DFT results

Within LDA, rhombohedral In2 S2 Se1 [R-3m] is found to have a directionally averaged hole effective mass (harmonic mean) of 0.845 mₑ. Within r²SCAN, an ultrathin sheet of monoclinic Mg1 O4 Sn3 [C2/m] (1 ML) is found to have a directionally averaged hole effective mass (harmonic mean) of 3.171 mₑ. CaCu3Si2Ge2O12 [C2/m] was studied in optB86b-vdW+U+SOC, where its directionally averaged hole effective mass (harmonic mean) equals 3.638 mₑ, its highest spin moment of any atom equals 0.724 Bohr magnetons and its magnitude of the largest atomic orbital magnetic moment equals 0.148 Bohr magnetons. monoclinic Ge2 Pd2 S4 Se1 Te1 [Cm] was studied in vdW-DF-cx, where its directionally averaged hole effective mass (harmonic mean) equals 1.454 mₑ and its mixing enthalpy with respect to C2/m PdGeS2Se and C2/m PdGeS2Te equals 3.152 meV/atom.